r2SCAN meta-GGA predicts that an O atom (bonded to 1 In and 2 Ga; 3.02 Å from the defect) at an O vacancy holding two H (charge 0; as two H on metals; the missing O was bonded to 1 In and 2 Ga; nearest metals Ga at 2.1 Å, Ga at 2.4 Å, In at 2.5 Å, Ga at 2.9 Å and Ga at 3.3 Å) in a-InGaZnO (In:Ga:Zn = 1:4:1) (remark: such values missed their lab check; a learned potential made the glass) has a C_Q (e²qQ/h) of ¹⁷O of 5.84 MHz and a quadrupolar asymmetry parameter ηQ of 0.23.

HSE06 on r2SCAN geometries gives an O atom (bonded to 1 In and 2 Ga; 3.82 Å from the defect) at interstitial H (charge +1; as a hydroxyl; nearest metals Ga at 2.4 Å, In at 2.6 Å, Zn at 3.2 Å, Zn at 3.4 Å and Ga at 3.8 Å) in InGaZnO4 (amorphous, low density, 5.24 g/cm³) (remark: such values missed their lab check; a learned potential made the glass; the structure isn't a minimum in HSE06) a C_Q (e²qQ/h) of ¹⁷O of 6.45 MHz.

r2SCAN meta-GGA predicts that an O atom (bonded to 1 Ga and 2 Zn; 3.14 Å from the defect) at interstitial H (charge +1; as a hydroxyl; nearest metals Zn at 2.5 Å, Zn at 2.6 Å, Zn at 2.6 Å, Zn at 2.9 Å and Zn at 3.0 Å) in a-InGaZnO (In:Ga:Zn = 1:1:2) (remark: such values missed their lab check; a learned potential made the glass; includes a lasting rearrangement of the glass) has a C_Q (e²qQ/h) of ¹⁷O of 4.63 MHz and a quadrupolar asymmetry parameter ηQ of 0.75.

HSE06 on r2SCAN geometries predicts that an O atom (bonded to 2 In and 1 Ga at 1.88 to 2.20 Å) in amorphous In-Ga-Zn oxide (In:Ga:Zn = 2:1:1) (defect-free, quenched sample 2) (remark: such values missed their lab check; a learned potential made the glass) has a C_Q (e²qQ/h) of ¹⁷O of 5.62 MHz.

HSE06 on r2SCAN geometries predicts that an O atom (bonded to 3 In and 1 Ga; 3.93 Å from the defect) at an O vacancy holding one H (charge -1; as H on metal; the missing O was bonded to 1 In and 2 Ga; nearest metals Ga at 1.9 Å, Ga at 2.0 Å, In at 2.2 Å, In at 3.1 Å and Ga at 3.2 Å) in amorphous indium gallium oxide with an atomic In:Ga ratio of 1:1 (remark: such values missed their lab check; a learned potential made the glass; it may ionize in a larger cell; metals trap two of the electrons, and in HSE06 such forms are almost never as stable as charge +1) has a C_Q (e²qQ/h) of ¹⁷O of -2.74 MHz.

LAK on r2SCAN geometries predicts that an O atom (bonded to 1 In and 3 Zn at 1.97 to 2.07 Å) in amorphous indium zinc oxide with an atomic In:Zn ratio of 1:3 (no defects, quench #2) (remark: such values missed their lab check; a learned potential made the glass) has a C_Q (e²qQ/h) of ¹⁷O of -2.48 MHz.

HSE06 on r2SCAN geometries gives an O atom (bonded to 1 Ga and 3 Zn at 1.94 to 2.05 Å) in amorphous Ga-Zn oxide (Ga:Zn = 1:1) (defect-free, quenched sample 1) (remark: such values missed their lab check; a learned potential made the glass; the sign means little, as η is near 1) a C_Q (e²qQ/h) of ¹⁷O of -1.95 MHz.

r2SCAN meta-GGA gives an O atom (bonded to 4 In; 2.57 Å from the defect) at an O vacancy (charge +2; the missing O was bonded to 4 In; nearest metals In at 2.3 Å, In at 2.4 Å, In at 2.5 Å, In at 2.6 Å and In at 3.6 Å) in a-InGaZnO (In:Ga:Zn = 3:1:1) (remark: such values missed their lab check; a learned potential made the glass) a C_Q (e²qQ/h) of ¹⁷O of -2.25 MHz and a quadrupolar asymmetry parameter ηQ of 0.26.